Computed values

Task: estimate the DFT-PBEsol result for In6GaN2Sb5 in R3m, no. 160.
Answer: density of states within about 0.4 eV of the Fermi level 0.183 states/eV per atom